Calculated properties

amorphous Ge50Si14Se36 | r2SCAN with HSE06's shift (remark: a learned potential made the glass; this method failed a lab check: Tauc gap, between like materials) | calculated Tauc bandgap E_g: 0.743 eV
a-Al0.67Si0.33Ox | a learned potential | density: 2.640 g/cm^3 | total atom concentration: 78.49 atoms/nm³ | average cation coordination: 4.272
amorphous Sn39In37Ge24 oxide | r2SCAN meta-GGA (remark: a learned potential made the glass) | DC dielectric constant: 13.2
amorphous Hf51Al23Sc18Zr8 oxide | r2SCAN with HSE06's shift (remark: a learned potential made the glass) | calculated Tauc bandgap E_g: 5.51 eV | n at 633 nm: 2.028
amorphous Ti60W40 oxide | r2SCAN with HSE06's shift (remark: a learned potential made the glass) | calculated Tauc bandgap E_g: 4.02 eV | n at 633 nm: 2.136
a-Ta0.5Zr0.34Hf0.16Ox | r2SCAN meta-GGA (remark: a learned potential made the glass) | DC dielectric constant: 19.5
a-Si0.94O0.06 (2.232 g/cc) | r2SCAN with HSE06's shift (remark: a learned potential made the glass; this method failed a lab check: refractive index) | n at 633 nm: 4.166
amorphous silicon yttrium oxynitride (Si0.65Y0.35O0.482N0.895) | r2SCAN meta-GGA (remark: a learned potential made the glass) | DC dielectric constant: 12.9
a-Se0.54Ge0.27Sb0.19 | r2SCAN+rVV10 (remark: a learned potential made the glass) | density: 4.899 g/cm^3 | Young's modulus: 21.9 GPa | average coordination number: 2.76 | mean bond distance: 2.530 Å | formation energy per atom (E_form): -0.146 eV atom⁻¹
a-Ba0.37Ti0.31Hf0.19Si0.13Ox | r2SCAN meta-GGA (remark: a learned potential made the glass) | DC dielectric constant: 13.9
amorphous Ni50W26N18Si6 | r2SCAN meta-GGA (remark: a learned potential made the glass) | density: 11.59 g/cm^3 | average coordination number: 10.3 | mean bond distance: 2.508 Å | formation energy per atom (E_form): -0.0144 eV atom⁻¹
amorphous In71Sn29 oxide | r2SCAN+rVV10 (remark: a learned potential made the glass) | density: 6.826 g/cm^3 | Young's modulus: 121 GPa | average cation CN: 5.78 | mean bond distance: 2.142 Å | formation energy per atom (E_form): -1.78 eV atom⁻¹
a-Se0.57Sb0.38In0.05 | r2SCAN with HSE06's shift (remark: a learned potential made the glass; this method failed a lab check: Tauc gap, between like materials) | calculated Tauc bandgap E_g: 1.22 eV
a-Hf0.5Y0.39Si0.11Ox | r2SCAN with HSE06's shift (remark: a learned potential made the glass) | calculated Tauc bandgap E_g: 5.58 eV | n at 633 nm: 2.001
a-Se0.632As0.19Te0.178 | r2SCAN+D3 (remark: a learned potential made the glass) | formation energy per atom (ΔE_f): 0.0378 eV atom⁻¹
a-Al0.65Si0.25Hf0.1Ox | r2SCAN+rVV10 (remark: a learned potential made the glass) | density: 3.653 g/cm^3 | Young's modulus: 123 GPa | average cation CN: 4.53 | mean bond distance: 1.803 Å | formation energy per atom (E_form): -3.17 eV atom⁻¹